The Ag_Zn–Al_Zn pair in wurtzite zinc(II) oxide [P63mc] (charge +1, spin 1/2, about C1 symmetry, nucleus: Zn with 4 O at 1.96 to 1.99 Å, 3.36 Å from the atom with the most spin) was studied in PBEsol on HSE06 geometries, where its quadrupole coupling eQVzz/h of ⁶⁷Zn equals 6.27 MHz and its net spin on the atom (in its Voronoi cell) equals 0.009 electrons. Au_Ga in monoclinic IGZO (InGaZnO4) [P2/m] (Ga and Zn ordered in rows, charge -1, spin 1/2, about Cs symmetry, nucleus: Zn with 5 O at 1.99 to 2.12 Å, 3.13 Å from the atom with the most spin, mean of 2 alike) was studied in HSE, where its quadrupole coupling eQVzz/h of ⁶⁷Zn equals -11.2 MHz, its field-gradient asymmetry η equals 0.78, its net spin on the atom (in its Voronoi cell) equals -0.001 electrons, its net s spin on the atom (in its PAW sphere) equals -0.001 electrons and its net p spin on the atom (in its PAW sphere) equals -0.001 electrons. The B_Ga–Zn_Ga pair in hexagonal gallium(III) nitride (charge 0, spin 1/2, about C1 symmetry, nucleus: Zn with 4 N at 2.01 to 2.14 Å, part of the defect, 3.83 Å from the atom with the most spin) was studied in HSE, where its quadrupole coupling eQVzz/h of ⁶⁷Zn equals 12.3 MHz, its field-gradient asymmetry η equals 0.59 and its net spin on the atom (in its Voronoi cell) equals 0.000 electrons. Within r2SCAN on HSE06 geometries, Li on Al's site next to Zn on Al's site in wurtzite AlN [P63mc] (charge 0, spin 3/2, about Cs symmetry, nucleus: Zn with 4 N at 1.98 to 2.04 Å, part of the defect, 3.78 Å from the atom with the most spin) is found to have a quadrupole coupling eQVzz/h of ⁶⁷Zn of 23.2 MHz and a net spin on the atom (in its Voronoi cell) of 0.051 electrons. Within DD-PBE0 on HSE06 geometries, Si on In's site next to Zn on In's site in bixbyite In2O3 [Ia-3] (charge +1, spin 1/2, on the In site with 6 O at a mean 2.19 Å and the In site with 6 O at a mean 2.19 Å, about C1 symmetry, nucleus: Zn with 5 O at 2.03 to 2.21 Å, part of the defect, 4.54 Å from the atom with the most spin) (remark: a lower, rearranged state exists) is found to have a quadrupole coupling eQVzz/h of ⁶⁷Zn of -16.3 MHz and a net spin on the atom (in its Voronoi cell) of 0.000 electrons.